Compound & Symmetry & System & Theory & Remark & Result \\
\hline
rocksalt caesium chloride(001) surface & Fm3̄m, #225 & 14.2 Å thick & CHGNet 0.3.0 (machine-learned potential) & - & surface energy 0.07 J/m2 \\
WSiC₂ & R3m, #160 & Ga_{Si} defect, substitution level 1/7 & LDA & doubtful: it includes the strain energy of another functional's geometry & substitutional energy 1.13 eV \\